DFT results

Crystal & Case & Functional & Remark & Nuclear quadrupole coupling constant CQ of ⁷³Ge [MHz] & N↑ − N↓ in the atom's Voronoi cell [electrons] \\
\hline
α-quartz germanium dioxide & Al incorporated on the Ge sublattice neighboring P incorporated on the Ge sublattice, charge +1, spin 1/2, about C1 symmetry, nucleus: Ge with 4 O at 1.72 to 1.75 Å, 3.48 Å from the atom with the most spin & PBEsol on HSE06 geometries & HSE06, which gave the structure, may spread the hole too far & 9.90 & -0.002 \\